DFT results

cluster of 2 Au atoms on the bare TaC(100) surface, non-reacted adsorption configuration by r2SCAN+rVV10 (remark: this method missed its lab check) -> energy of the heaped or upright form less the flat-lying form 0.66 eV
a 4-atom Mn cluster on bare monoclinic HfO2(-111), unreacted with the surface by PBEsol (remark: the same calculation in r2SCAN+rVV10 missed its lab check; the program warned about an electronic state; its magnetic state differs between methods) -> energy of the heaped or upright form less the flat-lying form -0.06 eV
cluster of 4 Zn atoms on the bare (0001) surface of α-Al₂O₃, non-reacted adsorption configuration by rev-vdW-DF2 (remark: the same calculation in r2SCAN+rVV10 missed its lab check; the flat form isn't level) -> energy of the heaped or upright form less the flat-lying form -0.23 eV
cluster of 6 Sb atoms on Si(111) terminated by a single H on each top Si atom, non-reacted adsorption configuration by HSE06+D3(BJ)//r2SCAN+rVV10 (remark: the same calculation in r2SCAN+rVV10 missed its lab check; rests on an intact structure that is metastable against reacting with the surface; the flat form isn't level) -> energy of the heaped or upright form less the flat-lying form -2.06 eV
a 4-atom Sb cluster on monolayer WS2, unreacted with the surface by HSE06+D3(BJ)//r2SCAN+rVV10 (remark: the same calculation in r2SCAN+rVV10 missed its lab check; the flat form isn't level) -> energy of the heaped or upright form less the flat-lying form -1.62 eV
Rh_2 adsorbed on O-for-N substituted TiN(111) (the next N layer fully replaced by O), non-reacted adsorption configuration by RPBE (remark: the same calculation in r2SCAN+rVV10 missed its lab check; rests on an intact structure that is metastable against reacting with the surface; an idealized termination) -> energy of the heaped or upright form less the flat-lying form 0.25 eV
Pd_5/Gr, non-reacted adsorption configuration by rev-vdW-DF2 (remark: the same calculation in r2SCAN+rVV10 missed its lab check) -> energy of the heaped or upright form less the flat-lying form -1.20 eV
a 6-atom Ru cluster on bare wurtzite ZnO(10-10), unreacted with the surface by r2SCAN+rVV10 (remark: this method missed its lab check; the flat form isn't level) -> energy of the heaped or upright form less the flat-lying form -0.56 eV
Mo ad-cluster of 5 atoms on Al(111), non-reacted adsorption configuration by PBEsol (remark: the same calculation in r2SCAN+rVV10 missed its lab check; rests on an intact structure that is metastable against reacting with the surface) -> energy of the heaped or upright form less the flat-lying form 0.02 eV
cluster of 6 Cu atoms on the bare ZrN(100) surface, non-reacted adsorption configuration by PBEsol (remark: the same calculation in r2SCAN+rVV10 missed its lab check; the flat form isn't level) -> energy of the heaped or upright form less the flat-lying form -0.40 eV
cluster of 6 Pd atoms on the bare AlN(10-10) surface, non-reacted adsorption configuration by HSE06+D3(BJ)//r2SCAN+rVV10 (remark: the same calculation in r2SCAN+rVV10 missed its lab check; a larger cell may hold a lower, longer shape; the program warned about an electronic state) -> energy of the heaped or upright form less the flat-lying form 0.04 eV
cluster of 3 Ti atoms on the bare TiC(100) surface, non-reacted adsorption configuration by r2SCAN+rVV10 (remark: this method missed its lab check) -> energy of the heaped or upright form less the flat-lying form 2.40 eV
a 3-atom Rh cluster on β-Si3N4(10-10) with 4.5 NH2 and 4.5 NH per nm², unreacted with the surface by PBEsol (remark: the same calculation in r2SCAN+rVV10 missed its lab check; may include a change of the surface itself; the flat form isn't level) -> energy of the heaped or upright form less the flat-lying form 0.29 eV
Pd ad-cluster of 5 atoms on Mo(110), non-reacted adsorption configuration by RPBE (remark: the same calculation in r2SCAN+rVV10 missed its lab check) -> energy of the heaped or upright form less the flat-lying form 1.66 eV
a 5-atom Ir cluster on Cu(111), unreacted with the surface by RPBE (remark: the same calculation in r2SCAN+rVV10 missed its lab check; a larger cell may hold a lower, longer shape) -> energy of the heaped or upright form less the flat-lying form 0.53 eV
a 6-atom Ir cluster on monolayer 1T-PtSe2, unreacted with the surface by HSE06+D3(BJ)//r2SCAN+rVV10 (remark: the same calculation in r2SCAN+rVV10 missed its lab check; rests on an intact structure that is metastable against reacting with the surface; the program warned about an electronic state) -> energy of the heaped or upright form less the flat-lying form -1.04 eV
Ir6 cluster on freestanding monolayer MoS₂ with one in 16 top S atoms missing, non-reacted adsorption configuration by r2SCAN+rVV10 (remark: this method missed its lab check; the flat form isn't level) -> energy of the heaped or upright form less the flat-lying form -1.13 eV
Rh ad-cluster of 6 atoms on W(110), non-reacted adsorption configuration by r2SCAN+rVV10 (remark: this method missed its lab check) -> energy of the heaped or upright form less the flat-lying form 3.39 eV
Mo ad-cluster of 5 atoms on Pt(111), non-reacted adsorption configuration by PBEsol (remark: the same calculation in r2SCAN+rVV10 missed its lab check; rests on an intact structure that is metastable against reacting with the surface) -> energy of the heaped or upright form less the flat-lying form 0.63 eV
Mo_5 on low-temperature (α) cristobalite SiO₂(101), 4.9 F·nm⁻², non-reacted adsorption configuration by r2SCAN+rVV10 (remark: this method missed its lab check; rests on an intact structure that is metastable against reacting with the surface; the flat form may be barely stable, or a saddle; its magnetic state differs between methods) -> energy of the heaped or upright form less the flat-lying form -3.45 eV
cluster of 6 Ru atoms on the bare IrO₂(110) surface, non-reacted adsorption configuration by r2SCAN+rVV10 (remark: this method missed its lab check; may include a change of the surface itself; the thin slab distorts) -> energy of the heaped or upright form less the flat-lying form -0.24 eV
cluster of 3 Cu atoms on the bare MgO(100) surface, non-reacted adsorption configuration by rev-vdW-DF2 (remark: the same calculation in r2SCAN+rVV10 missed its lab check; the flat form isn't level) -> energy of the heaped or upright form less the flat-lying form -0.28 eV
homoepitaxial Ir cluster of 4 atoms on Ir(111), non-reacted adsorption configuration by PBEsol (remark: the same calculation in r2SCAN+rVV10 missed its lab check; a larger cell may hold a lower, longer shape) -> energy of the heaped or upright form less the flat-lying form 0.44 eV
W_5/ML-WSe₂ (ML = monolayer), non-reacted adsorption configuration by r2SCAN+rVV10 (remark: this method missed its lab check) -> energy of the heaped or upright form less the flat-lying form -2.46 eV
6-atom Mo cluster on bare distorted cubic TaN(100), non-reacted adsorption configuration by PBEsol (remark: the same calculation in r2SCAN+rVV10 missed its lab check; rests on an intact structure that is metastable against reacting with the surface; a soft, vacancy-free slab, unlike the real crystal) -> energy of the heaped or upright form less the flat-lying form 0.39 eV
Cu4 supported on 4H-SiC(0001) with one H bonded to every surface Si atom, non-reacted adsorption configuration by rev-vdW-DF2 (remark: the same calculation in r2SCAN+rVV10 missed its lab check; rests on an intact structure that is metastable against reacting with the surface; the heaped form may be barely stable, or a saddle) -> energy of the heaped or upright form less the flat-lying form -0.32 eV
Ru_6/CoSi₂(111) (bare, Si-Co-Si-terminated), non-reacted adsorption configuration by r2SCAN+rVV10 (remark: this method missed its lab check; the flat form isn't level) -> energy of the heaped or upright form less the flat-lying form 1.35 eV
a 4-atom Pd cluster on Ru(0001), unreacted with the surface by PBEsol (remark: the same calculation in r2SCAN+rVV10 missed its lab check; a larger cell may hold a lower, longer shape) -> energy of the heaped or upright form less the flat-lying form 1.61 eV
4-atom Pt cluster on the bare (001) surface of tetragonal, β-Mo₂N-type W₂N, non-reacted adsorption configuration by r2SCAN+rVV10 (remark: this method missed its lab check; rests on an intact structure that is metastable against reacting with the surface; the slab's magnetism may be an artefact; the surface is metastable, as it has a lower form) -> energy of the heaped or upright form less the flat-lying form 2.60 eV
Ir ad-cluster of 6 atoms on Rh(111), non-reacted adsorption configuration by PBEsol (remark: the same calculation in r2SCAN+rVV10 missed its lab check; a larger cell may hold a lower, longer shape) -> energy of the heaped or upright form less the flat-lying form 1.11 eV
Sb ad-cluster of 6 atoms on Ta(110), non-reacted adsorption configuration by r2SCAN+rVV10 (remark: this method missed its lab check) -> energy of the heaped or upright form less the flat-lying form 5.12 eV